First-principles data

According to r2SCAN, the (10-11) surface of TaZn3 (P63/mmc) (9.4 Å film) has a mean density of states in a window of roughly ±0.2 eV centred on EF of 0.576 states/eV per atom.